Computed values

Crystal	Case	Theory	Remark	As 3d5/2 BE shift from the substrate signal [eV]
pristine GaAs (110) facet	surface As atom (bonded to 3 Ga, and to Al of the adsorbate; 0.2 Å below the adsorbate-free surface's top heavy atom) beside intact adsorbed AlEt3, θ = 0.74 nm⁻²	PBEsol ΔSCF on r²SCAN+rVV10 geometries	its lab check passed, but had no case like this; partly dissociated, with a bond stretched by over 18%	0.20